Computed values

Within r²SCAN, Sc4Ir3Cd2 (I4/mmm) is found to have a formation energy of -0.84 eV per atom. Within revTPSS, MnP-type NiSi (Pnma) is found to have a formation energy of -0.58 eV per atom. When it is measured, the formation enthalpy is -86.1 kJ/mol (298 K). Within r²SCAN, RbBa₃NbO₆ (R3̄c) is found to have a formation energy of -2.83 eV per atom. Ti₇Pd₁₁In₂ (P4/mmm) was studied in r²SCAN, where its formation energy equals -0.58 eV per atom.